Calculated properties

[r²SCAN on r²SCAN+rVV10 geometries] bare monoclinic HfO2(001), surface O atom (bonded to Hf, and to C of the adsorbate; 0.7 Å above the adsorbate-free surface's top heavy atom) beside reacted hexafluoroacetylacetone (enol) (split into C5HF6O2 (on Hf and O) and H (on O)), coverage 0.95 per nm² (remark: the surface is metastable, as it has a lower form; other products may be lower): atoms-in-molecules (AIM) charge on O in the ground state = -1.23 e, Bader charge on O in the core-hole state, including the charge of the hole = -0.71 e